First-principles data

| compound | symmetry | case | functional | remark | result |
|---|---|---|---|---|---|
| Li2O | Pnma | (010) face, 6.2 Å thin film | HSE | - | E_vac − E_CBM 1.0 eV |
| stannite-type CuZn2InS4 | - | (100) face, 8.1 Å thin film | GGA-PBEsol | - | γ_surf 1.0 J/m2 |
| V3Se4 | P63/m | (0001) face, 6.6 Å thin film | PET-OMat-S (machine-learned potential) | - | γ_surf 0.7 J/m2 |
| Zr3Ti4NiSi8 | Pm | neutral Si vacancy (V_Si) (site 1 of 8), 32-atom supercell, elemental reference states | r²SCAN | - | defect formation enthalpy ΔHf 2.9 eV |
| Ta7Ag | Im-3m | - | EAM (force field) | - | average volume per atom 18 Å³ per atom |
| ordered Ga0.375Al0.625As | Pmm2 | - | HSE | - | calculated widest DOS gap near the Fermi level EF 2.038 eV; calculated energy gap between occupied and unoccupied states 2.038 eV |
| Mn4FePtNi4 | P4/m | - | GGA-PBEsol | - | average volume per atom 12 Å³ per atom |
| Ga3B2P5 | R3m | neutral B vacancy (site 2 of 2), 30-atom cell, from the pure elements | WC | doubtful: it includes the strain energy of another functional's geometry | defect formation enthalpy ΔHf 1.3 eV |